First-principles data

With rev-vdW-DF2, we obtain for chd adsorbed on Rh(111) precovered with 1.9 (Cp) per nm² (1.57 nm² cell, chd: 1,3-cyclohexadiene) a shortest bond from adsorbate C to surface Rh of 2.12 Å and a longest C-C bond length within the adsorbate of 1.53 Å.